[a mean-field microkinetic model on optB88-vdW//rev-vdW-DF2 (worse than guessing on published processes)] thermal ALD of RhAl on Al/Rh-terminated RhAl(110) from Rh(acac)(CO)2, then AlH3(N(CH3)3), doses: 10 Pa for 2 s then 100 Pa for 10 s, with 5 s purges, acac: acetylacetonate (remark: this model missed its lab check; the model has no sink for the precursor's carbon, so any that stays limits growth; saturation is unsure, as dense layers rebuild the surface; the cycles deposit an excess of the co-reactant's metal, with solid Al2O3 favoured; the co-reactant alone keeps depositing its own metal): net Rh growth per cycle (200 °C) = 0.00 atoms/nm²